DFT results

crystal	symmetry	system	functional	remark	theoretical band gap [eV]
ordered Mg0.75Zn0.25S0.5Se0.5	#6	-	GW (G0W0 from r2SCAN)	-	4.14
Ac2S2Te	#164	-	HSE06	-	3.09
YZnSn2	#129	-	HSE06	-	0.00
Cr3N2	-	(0001) film, about 7 Å thick, with P for the outermost N	TM	-	0.00
CaAgSb	#62	(010) surface, 9.1 Å film	HSE06	doubtful: the k-points may have missed a band edge, or a crossing of bands	0.87
ordered LiCu3Zr0.5Ti0.5Te4	#216	-	rSCAN	-	1.30
La3NiCu3	C2/m	-	SOGGA	-	0.00
Ca3Ir2B	#15	(100) surface, 9.0 Å film	HSE06	-	0.00